First-principles data

crystal  space group  case  theory  remark  result
a free-standing (101) film of 12 cation layers cut from polar orthorhombic (Pca21) HfO2  -  polar axis c, bare  r²SCAN+rVV10  this method missed its lab check; it may have no barrier to the lower form; only metastable  change from the bulk in the spacing between cation layers 1 and 2 (counted from the polarization's positive face) -25.1 %; change from the bulk in the spacing between cation layers 2 and 3 (counted from the polarization's positive face) 11.7 %; change from the bulk in the spacing between cation layers 3 and 4 (counted from the polarization's positive face) -3.0 %; change from the bulk in the spacing between cation layers 4 and 5 (counted from the polarization's positive face) 1.8 %; change from the bulk in the spacing between cation layers 5 and 6 (counted from the polarization's positive face) 1.0 %; change from the bulk in the spacing between cation layers 6 and 7 (counted from the polarization's positive face) 1.4 %
GaP  -  P-site As (As_P), 1e20 neutral defects per cm³ at 300 K, in the relaxation time approximation  HSE06 (partly with r²SCAN force constants) + T-matrix and Boltzmann transport  the same calculation in r2SCAN missed its lab check  phonon frequency (below which 50% of the heat is carried) 1.9 THz; phonon mean free path (below which 50% of the heat is carried) 690 nm
(2×2) phase of fcc-site O on Ir(111) at 1/4 ML coverage  -  O atom (bonded to H and C, and to Ir of the surface) of intact adsorbed hexafluoroacetylacetone (enol), surface coverage 0.98 nm⁻²  PBEsol ΔSCF on r²SCAN+rVV10 geometries  not checked against measurements; a bond of the surface opens  core-level O 1s binding-energy shift (relative to O bonded to H and C in gaseous Hhfac, after adding the adsorbate-free surface's work function) -1.96 eV
intermediate in the gas-phase formation of Rh(CH2CHCH2)2I and Al(CH2CHCH2)I2 from Rh(CH2CHCH2)3 and AlI3 via ligand exchange  -  on the singlet surface, new bonds made with the old ones still present  r²SCAN-D4//ωB97X-D3(BJ)  not checked against measurements  enthalpy at 298 K relative to the separated reactants -82.1 kJ/mol
CoSi2  No. 225  Si-site Ge (Ge_Si)  DFT (PBEsol)  not checked against measurements  formation energy relative to that of Ge's most stable site (extreme Co-rich limit, where a native defect costs no energy) 0.00 eV; formation energy relative to that of Ge's most stable site (extreme Si-rich limit, where a native defect costs no energy) 0.21 eV; formation energy relative to that of Ge's most stable site (chemical potentials midway between their two extremes) 0.00 eV
underdense amorphous InGaZnO4 of density 4.75 g/cm³  -  O atom (neighbours Ga at 1.85 Å (which has 4 O), Ga at 1.86 Å (4 O), Zn at 1.90 Å (3 O); 2.54 Å from the defect) at interstitial H (charge 0; as H on metal; nearest metals Zn at 1.7 Å, In at 2.6 Å, In at 2.8 Å, In at 3.0 Å and Ga at 3.2 Å)  LAK on r²SCAN geometries  a learned potential made the glass; the structure isn't a minimum in HSE06; this form is never the stable one in HSE06  isotropic ¹⁷O hyperfine coupling -23.2 MHz; principal ¹⁷O hyperfine value (smallest in size) -6.2 MHz; principal ¹⁷O hyperfine value (middle in size) -6.4 MHz; principal ¹⁷O hyperfine value (largest in size) -57.0 MHz
bare NiSi (010) substrate (Pnma axes, b < a, c)  -  Si atom (bonded to 4 H, and to 2 Ni of the surface) of intact adsorbed SiH4, surface coverage 0.89 nm⁻²  RPBE ΔSCF on r²SCAN+rVV10 geometries  its lab check passed, but had no case like this; the thin slab distorts; the surface is metastable, as it has a lower form; at best metastable, as a reacted form is lower  core-level Si 2p3/2 binding energy (from the Fermi level, calibrated to one measured line) 100.19 eV; core-level Si 2p3/2 binding-energy shift (relative to the substrate's own line) 0.52 eV
slab of Si(110) whose top-layer atoms are each capped with one H  -  etch step (*Si)(*SiH)2SiBr + HF(g) → (*Si)(*SiH)SiBrF + *SiH2 (HF breaking the Si-Si chain bond), in-plane cell area of 1.25 nm²  transition-state theory on HSE06-D3(BJ)//r²SCAN+rVV10  r2SCAN+rVV10 missed its lab check on barriers  log10 of the rate of crossing the barrier in s⁻¹ (from the gas at 1 Torr, per free site, 25 °C) -33.1; log10 of the rate of crossing the barrier in s⁻¹ (from the gas at 1 Torr, per free site, 250 °C) -17.6; log10 of the rate of crossing the barrier in s⁻¹ (from the gas at 1 Torr, per free site, 600 °C) -9.3; log10 of the rate constant of crossing the barrier in s⁻¹ (from the adsorbed state, 25 °C) -27.3; log10 of the rate constant of crossing the barrier in s⁻¹ (from the adsorbed state, 250 °C) -10.6
cubic rocksalt (B1) AlN with lithium and titanium substituting 4.17% and 8.33% of the cations, respectively  -  unstressed, disorder represented by a single Al42Ti4Li2N48 quasirandom cell  r2SCAN meta-GGA  the same calculation in r2SCAN+rVV10 missed its lab check  energy relative to the wurtzite phase 252.1 meV per formula unit
pair of neutral Li and Kr atoms in vacuum  -  lowest-lying state found, central collision (b = 0), energy in the centre-of-mass frame  scalar-relativistic PBE0  not checked against measurements  distance of closest approach (at 1 eV) 1.955 Å; distance of closest approach (at 3 eV) 1.659 Å; distance of closest approach (at 10 eV) 1.341 Å; distance of closest approach (at 30 eV) 1.037 Å; distance of closest approach (at 100 eV) 0.709 Å; distance of closest approach (at 300 eV) 0.4882 Å
AlH(CH3)2I* + TaI4* → Ta(CH3)I4* + AlH(CH3)I* on Al3Ta(110) (Al termination)  -  -  rev-vdW-DF2  this method missed its lab check; a lower path, on which other bonds change too, may exist; no saddle, as the path falls straight to the products  energy of the proposed path's top above the separately adsorbed reactants 1.55 eV
amorphous In-Ga-Zn oxide (In:Ga:Zn = 1:2:1)  -  O atom (bonded to 4 Zn at 1.88 to 2.33 Å), defect-free, quenched sample 3  HSE06 on r²SCAN geometries  such values missed their lab check; a learned potential made the glass  quadrupole coupling C_Q of ¹⁷O 2.53 MHz
aqueous-phase Si–N bond breaking by HCl in silicon nitride modeled by the SiF3-NHSiH3 cluster  -  3 additional explicit water molecules, 1 M preassociated etchant, associative pathway  LC-ωPBE-D3(BJ)/SMD//B3LYP-D4  this method missed its lab check; ωB97M-V's Si-N barriers are far below those from measured etch rates  Gibbs energy barrier at 25 °C (largest rise from the reactants or any minimum reached first, even off the path) 74.1 kJ/mol; log10 of the Eyring rate per bond in s⁻¹ (25 °C, 1 mol/L of preassociated etchant) -0.2
TaF5 adsorbed at the bare (110) facet of NiAl  -  coverage 1.08 × 10¹⁴ cm⁻², molecular state  r²SCAN+rVV10  -  deformation energy of the surface 0.19 eV; deformation energy of the adsorbate 3.51 eV; interaction energy of the deformed adsorbate and surface -5.40 eV; nonlocal dispersion term of the adsorption energy -0.39 eV; zero-point energy change on adsorption 0.02 eV; highest harmonic wavenumber of the adsorbate 680 cm-1
adsorbed CCHC(O)CHCC on Mo(110)  -  -  optB88-vdW//rev-vdW-DF2  the same calculation in rev-vdW-DF2 missed its lab check  formation energy (against CH4(g), H2O(g) and H2(g)) 4.96 eV
HfO2:La (6.25 cat%) in the monoclinic P21/c phase with compensating V_O on 1.56% of sites  -  epitaxially strained to the (001) plane of the polar phase at -3% biaxial strain, in its own lowest-energy orientation, single Hf30La2O63 SQS  r²SCAN+rVV10  -  mean Born effective charge of La 4.34 e; mean Born effective charge of Hf 5.13 e; mean Born effective charge of O -2.58 e
bare (101) surface of anatase TiO2  -  ordered monolayer of the amine C18H39N (R-NH2 → RNH2*, R = octadecyl), 3.45 molecules/nm², 2 per cell  rev-vdW-DF2  -  number of gauche bonds in the tails 0 per cell; mean number of bonds to the surface 1 per molecule; mean bond length from the molecule's N to the surface's Ti 2.31 Å
adsorbed CH2CNHC on Ni(111)  -  -  rev-vdW-DF2  -  shortest bond from adsorbate C to surface Ni 1.82 Å; shortest bond from adsorbate N to surface Ni 2.16 Å; longest C-N bond length within the adsorbate 1.42 Å; N-H bond length within the adsorbate 1.03 Å; C-C bond length within the adsorbate 1.42 Å; longest C-H bond length within the adsorbate 1.10 Å
4H-SiC  -  C-site Ga (Ga_C), 4H, C(h) site, q = +2, 3 unpaired e⁻, no phonon–carrier scattering, defect density 1e20 cm⁻³, RTA at 300 K  HSE06 (partly with r²SCAN force constants) + T-matrix and Boltzmann transport  the same calculation in r2SCAN missed its lab check on dopants that give free carriers; the defect's scattering is probably a little low; leaves out scattering by the defect's spin or reorientation; from a small supercell, whose images affect the defect strongly  phonon frequency (below which 50% of the heat is carried) 2.6 THz; phonon mean free path (below which 50% of the heat is carried) 1400 nm
amorphous Al2O3 on amorphous SiO2  -  O vacancy (charge 0; 4.4 Å into the amorphous Al2O3 from the interface; nearest its centre are Al at 1.2 Å, Al at 1.6 Å and O at 2.2 Å) in a stack  PBEsol on HSE06 geometries  atoms' shifts narrowly missed their lab check; one small model of the interface; includes a wider rearrangement of the stack; atoms move off their sites  initial-state O 1s binding-energy shift caused by the defect (one atom 3.4 Å from the defect's centre) 0.46 eV; initial-state Al 2p binding-energy shift caused by the defect (one atom 3.5 Å from the defect's centre) 0.08 eV; initial-state O 1s binding-energy shift caused by the defect (one atom 3.5 Å from the defect's centre, the lower in value of 2 sorts there) 0.01 eV; initial-state O 1s binding-energy shift caused by the defect (one atom 3.5 Å from the defect's centre, the higher in value of 2 sorts there) 0.08 eV; initial-state Al 2p binding-energy shift caused by the defect (one atom 3.6 Å from the defect's centre) 0.27 eV
TiSi  Pnma  Al on Si's site  DFT (PBEsol)  not checked against measurements  formation energy relative to that of Al's most stable site (extreme Ti-rich limit, where a native defect costs no energy) 0.00 eV; formation energy relative to that of Al's most stable site (extreme Si-rich limit, where a native defect costs no energy) 2.11 eV; formation energy relative to that of Al's most stable site (chemical potentials midway between their two extremes) 0.00 eV
Be2Ta3  No. 127  -  DFT (PBEsol)  not checked against measurements; the phonons aren't converged  electron-phonon coupling constant λ 0.632; transport electron-phonon coupling constant λ_tr (along a) 0.630; transport electron-phonon coupling constant λ_tr (along c) 0.672; logarithmic average phonon energy ω_log 15.9 meV
wurtzite AlN with Ca on 6.25% of the cation sites and compensating vacancies on 2.08% of the N sites  -  stress-free, one quasi-random Al45Ca3N47 cell  r2SCAN meta-GGA  -  longitudinal sound speed along c at open circuit 10.25 km/s
S-substitutional H in freestanding ML 2H-WS2  -  -  HSE06 hybrid DFT  such values missed their lab check  transition level above valence band (+1/0) 0.71 eV; transition level below conduction band (+1/0) 1.65 eV; transition level relative to the vacuum level (+1/0) -5.40 eV; transition level above valence band (0/-1) 1.84 eV; transition level below conduction band (0/-1) 0.52 eV; transition level relative to the vacuum level (0/-1) -4.27 eV
clean (110)-oriented RuAl surface  -  Ga atom (bonded to 2 C, and to 2 Ru and Al of the surface) of intact adsorbed GaEt3, surface coverage 1.00 nm⁻²  r²SCAN ΔSCF on r²SCAN+rVV10 geometries  its lab check passed, but had no case like this; partly dissociated, with a bond stretched by over 18%; its calibration, in a metal, may not carry over; at best metastable, as a reacted form is lower  core-level Ga 2p3/2 binding energy (from the Fermi level, calibrated to one measured line) 1116.15 eV
bare Mo(110) versus methylated amorphous SiO2 (a model of SiOCH), with 2.8 Si-CH3 and 1.4 OH per nm²  -  initial uptake of bis(ethylcyclopentadienyl)ruthenium after the inhibitor 3-hexyne (100 Pa; a full layer wherever it stays), precursor at 10 Pa  transition-state theory on r²SCAN+rVV10 (no better than guessing on published processes)  this method missed its lab check on sticking probabilities; first steps on ideal surfaces, not a film's selectivity; one patch of a glass that a learned potential made; the slab may have a lower form; this approach missed its lab check on selectivity; uptake on Mo(110) is rough; uptake on SiOCH may be too high  log10 of the uptake rate on Mo(110) over that on SiOCH (250 °C) 2.9; log10 of the uptake rate on Mo(110) over that on SiOCH (350 °C) 1.6
interstitial O in amorphous In-Ga-Zn oxide (In:Ga:Zn = 1:1:2)  -  at a site where it rests at charge 0 as a peroxide ion, with O bonded to Ga at 1.96 Å, Zn at 2.06 Å, and O bonded to Ga at 1.88 Å, Zn at 1.93 Å  DD-PBE0  a learned potential made the glass; not checked against measurements, and a related check on crystals missed; a single hole may be bound too weakly; one site in one model  transition level below conduction band (0/-1) 1.56 eV; transition level below conduction band (-1/-2) 2.08 eV; transition level above valence band (0/-1) 1.85 eV; transition level above valence band (-1/-2) 1.33 eV
elementary step CH3C* → CH3* + C* on C54-TiSi2(131) with Si/Ti termination (indexed with a < b < c)  -  -  rev-vdW-DF2  this method missed its lab check; the surface itself rearranges  activation barrier from the adsorbed reactant 1.44 eV
gas-phase DI channel e⁻ + NFCl2 → 2e⁻ + NFCl⁺ + Cl  -  -  ωB97M-V//ωB97X-D3(BJ)  not checked against measurements  thermochemical threshold energy at 0 K 12.17 eV
an O vacancy near the interface of amorphous HfO2 on amorphous In2O3  -  0.3 Å into the amorphous In2O3 from interface 2, at a site bonded to 2 Hf + 2 In  HSE06 hybrid DFT  one site in one model; the defect moves or rebonds away from this site  net spin moment (charge state +2) 0.00 μB; shortest distance across the vacancy, In-Hf (charge state +2) 3.19 Å
gas-phase dissociation Al(EtCp)Me2⁺ → AlMe2⁺ + EtCp  -  -  ωB97M-V//ωB97X-D3(BJ)  not checked against measurements  dissociation energy at 0 K 1.89 eV
hydroxylated α-Al2O3(0001), with 15.3 bridging OH per nm²  -  band of the O-Si stretch of SiH3 bonded to O (mixed with the antisymmetric deformation of SiH3 bonded to O; skeletal bend at Al bonded to six O; one mode per cell) at the reacting site after the step O-H* + SiH3(NSi2H6) → O-SiH3* + disilazane, 1.4 nm² cell  rev-vdW-DF2  not checked against measurements; the product may have lower forms  infrared intensity (per cell, field normal to the surface) 3.9 km/mol